{"compound": "second transition state in the aqueous cleavage of the Si-N bond of Si(CH3)2(NH2)-NHSiH3 (a cluster model of SiCN) by acid hydrolysis with H3O⁺", "system": "3 further explicit waters, etchant at 1 mol/L, associative path; at this point: H transfer", "method": "ωB97M-V/SMD//B3LYP-D4", "WBI of the Si–N bond to the leaving group": 0.67, "IAO charge on the central Si atom [e]": 1.58, "IAO partial charge of the leaving nitrogen atom [e]": -1.07}
{"compound": "first Si-N cleavage intermediate (silicon nitride cluster model Si(NH₂)F₂-NHSiH₃, etching species HF₂⁻, aqueous)", "system": "3 further explicit waters, etchant at 1 mol/L, associative path; at this point: adduct", "method": "ωB97M-V/SMD//B3LYP-D4", "WBI of the Si–N bond to the leaving group": 0.75, "IAO charge on the central Si atom [e]": 1.93, "IAO partial charge of the leaving nitrogen atom [e]": -1.18}